Formula & Space group & Method & Formation energy [eV per atom] \\
\hline
ScVGe & I4/mmm & DFT-r2SCAN & -0.7 \\
Ba$_{2}$Y$_{2}$S$_{5}$ & P2$_{1}$/m & DFT-r2SCAN & -2.4 \\
Li4Fe4CoAs5 & P4/n & DFT-r2SCAN & -0.4 \\
Li$_{2}$NiMn$_{2}$AlO$_{8}$ & P2$_{1}$2$_{1}$2$_{1}$ & r²SCAN+U & -2.1 \\